LAK ΔSCF on r²SCAN geometries predicts that the mean line of the regular N atoms inside the electrode in a stack of amorphous ZrO2 between TiN(001) electrodes with 5.2 more O per nm² (remark: one small model of the interface) has a N 1s BE (vs. EF, calibrated to one measured line) of 397.23 eV.
PBEsol ΔSCF on r²SCAN+rVV10 geometries gives an N atom (bonded to 2 H and N; donating an H bond to O) of intact adsorbed N2H4 on Ru(0001), with a quarter layer of O in hcp hollows (2×2) (coverage 0.99 per nm²) a N 1s BE (vs. EF, one-point calibration to experiment) of 399.33 eV.
HSE06 ΔSCF on r²SCAN+rVV10 geometries predicts that a surface N atom (bonded to 3 Al, and to C of the adsorbate; level with the adsorbate-free surface's top heavy atom) beside intact adsorbed acetic acid on clean (10-10)-oriented AlN surface (surface coverage 1.08 nm⁻²) (remark: its lab check passed, but had no case like this; at best metastable, as a reacted form is lower) has an EB(N 1s) (adsorbate-free surface E_vac = 0, calibrated to one experimental line) of 401.59 eV and a N 1s BE shift from the substrate signal of 0.47 eV.
PBEsol ΔSCF on r²SCAN+rVV10 geometries gives an N atom (in C8H23N4Zr; bonded to 2 C and Zr, and to W of the surface; one of 2 alike) of reacted Zr(NMe2)4 (split into C8H23N4Zr (on W) and H (on W)) on bare W(110) surface (surface coverage 0.88 nm⁻²) (remark: its lab check passed, but had no case like this; other products may be lower) a N 1s BE (vs. EF, one-point calibration to experiment) of 398.81 eV.
r²SCAN ΔSCF on r²SCAN+rVV10 geometries predicts that an N atom (in C2H6N; bonded to 2 C, and to 2 Mo of the surface) of reacted Hf(NMe2)4 (split into C6H18HfN3 (on Mo and O) and C2H6N (on Mo)) on Mo(110), with half a layer of O in threefold hollows (2×1) (coverage 0.89 per nm²) (remark: its lab check passed, but had no case like this; other products may be lower) has a N 1s BE (vs. EF, one-point calibration to experiment) of 398.22 eV.
PBEsol ΔSCF on r²SCAN+rVV10 geometries gives an N atom (in C2H6N; bonded to 2 C, and to Ge of the surface) of the adsorbed product of the step SiMe3(NMe2) → SiMe3* + NMe2* on bare (100)-oriented germanium surface with asymmetric dimers in a primitive (2×2) pattern (surface coverage 0.78 nm⁻²) (remark: its lab check passed, but had no case like this; the product may have lower forms) an EB(N 1s) (adsorbate-free surface E_vac = 0, calibrated to one experimental line) of 402.63 eV.
PBEsol ΔSCF on r²SCAN+rVV10 geometries gives an N atom (bonded to 2 H and C) of gaseous (3-aminopropyl)triethoxysilane (APTES) (one molecule in free space) a N 1s binding energy (referenced to the vacuum level, calibrated to one measured line) of 404.61 eV and a ΔBE(N 1s) vs. gas-phase NH3 (reference N bonded to 3 H) of -0.91 eV.
LAK ΔSCF on r²SCAN geometries predicts that an N atom (bonded to 5 Ti at 2.08 to 2.13 Å; 2.4 Å into the electrode from the electrode's outer plane) in a stack of TiN(001)/m-HfO2(010)/TiN(001) stack with 7.5 extra O atoms per nm² (remark: atoms' shifts narrowly missed their lab check; one small model of the interface) has a N 1s BE (vs. EF, calibrated to one measured line) of 396.51 eV and a ΔEB(N 1s) relative to the mean line inside the electrode of -0.49 eV.